DFT results

r2SCAN run on Mg14NiY (Amm2, No. 38) finished: formation energy per atom = 0.02 eV/atom
r2SCAN+U run on KO12Pu3Rb4 (I4/m, No. 87) finished: spontaneous magnetization = 0.17 T